{"formula": "TaCoTe5", "sg": "Cmcm", "xc": "MS-B86bl", "calculated energy gap [eV]": 0.00}